Calculations on the Zr-Pd-Cu-In compound ZrPdCuIn (F-43m, #216) with PET-OMAD-S (machine-learned potential) yield a volume of 16.8 Å³/atom.
With DFT (r2SCAN), we obtain for Eu3Bi2 (R-3c) a largest spin moment on one atom of 6.584 μB.
With GFN1-xTB (tight binding), we obtain for InAl<sub>7</sub>As<sub>7</sub>P (Cm, #8) a volume of 22.1 Å³/atom.
With evGW@r2SCAN, we obtain for W<sub>3</sub>MoO<sub>12</sub> (tungsten molybdenum oxide) (I4mm, #107) a calculated band gap of 1.48 eV.
Calculations on 10H-ZnS with PBE0 (remark: doubtful: the k-mesh, or the interpolation on it, may be too coarse) yield a calculated band gap of 4.06 eV. In the lab, ZnS (phase not stated) shows a band gap of 3.7 eV (0 K).
Calculations on Bi<sub>5</sub>As<sub>4</sub>Te (Immm, #71) with DFT (r2SCAN) yield a lattice constant a of 4.170 Å, a lattice constant b of 6.069 Å, a lattice constant c of 22.41 Å, a density of 8.620 g/cm³, a mean distance to the nearest neighbour of 2.937 Å and a shortest distance from Te to its first shell of neighbours of 3.035 Å.
With rev-vdW-DF2, we obtain for AgH<sub>4</sub>WNO<sub>4</sub> (I-4, #82) (remark: doubtful) a hole mass (harmonic mean over directions) of 5.489 m_e.
With hybrid DFT (HSE06), we obtain for the Nb-Au compound Nb<sub>3</sub>Au<sub>2</sub> (I4/mmm, #139) a density of states within about 0.2 eV of the Fermi level of 0.529 states/eV per atom.
With DFT (r2SCAN), we obtain for the Fe-Cd-In compound FeCdIn<sub>5</sub> (Ama2, #40) a density of states within about 0.4 eV of the Fermi level of 0.512 states/eV per atom, a spin polarisation near the Fermi level of -22.46 % and a largest spin moment on one atom of 2.833 μB.
With BEEF-vdW, we obtain for the Au-In-Sn compound Au<sub>6</sub>InSn<sub>2</sub> (C2/m, #12) (+0.75% shear, axes [100] and [010]) a density of states within about 0.2 eV of the Fermi level of 0.349 states/eV per atom.
Calculations on the Ag-Pd-Sn compound AgPd<sub>4</sub>Sn (F-43m, #216) with SevenNet-l3i5 (machine-learned potential) (remark: without LO-TO splitting) yield a highest zone-center phonon frequency of 288 cm-1.
With DFT-PBEsol, we obtain for Zn<sub>4</sub>S<sub>2</sub>SeTe (P3m1, #156) a bulk modulus of 66 GPa.
Calculations on CSe2 (Cmce) with optB88-vdW yield a volume of 28.4 Å³/atom.
Calculations on Ir<sub>2</sub>Co<sub>4</sub>PtGeSi<sub>4</sub> (I4mm, #107) with DFT-PBEsol yield a formation energy of -0.44 eV/atom.
Calculations on the W-Cu compound WCu<sub>4</sub> (I4/m, #87) with HISS yield a calculated band gap of 0.00 eV.
Calculations on YGa3 (Pm-3m) (-2% biaxial strain in the (001) plane) with PET-MAD-S 1.6 (machine-learned potential) (remark: without LO-TO splitting) yield a highest zone-center phonon frequency of 209 cm-1.
With DFT-PBEsol, we obtain for LaCoPtSi<sub>2</sub> (lanthanum cobalt platinum silicide) (P4/nmm, #129) (AFM, alternating (100) planes) (remark: doubtful) a density of states within about 0.2 eV of the Fermi level of 0.704 states/eV per atom, a largest spin moment on one atom of 0.000 μB and a spin polarisation near the Fermi level of 15.10 %.
With SCAN0, we obtain for Hg2Cd2S2TeSe (Cm) (R3m order) a calculated band gap of 0.81 eV.
With rev-vdW-DF2, we obtain for Te2O2SeS (Pm) (-1% biaxial strain in the (001) plane) (remark: doubtful: it relaxed to a cell whose proportions differ from the given one's by over 8%) a mean electron effective mass of 0.45 m_e.
With DFT-PBEsol, we obtain for SnSi<sub>3</sub>O<sub>8</sub> (C2, #5) a formation energy of -2.50 eV/atom.
Calculations on CsBrI<sub>6</sub> (C2/m, #12) with hybrid DFT (HSE06) yield a calculated band gap of 1.63 eV.
Calculations on the Ba-Pt-Cu compound Ba<sub>2</sub>PtCu (R3m, #160) (-2.25% biaxial strain parallel to (0001)) with DFT (LDA) yield a volume of 32.3 Å³/atom.
Calculations on RhPt5 (Cmmm) with DFT-PBEsol (remark: without LO-TO splitting) yield a highest zone-center phonon frequency of 206 cm-1.
With GFN1-xTB (tight binding), we obtain for InGa3Al4As8 (R3m) a volume of 22.9 Å³/atom.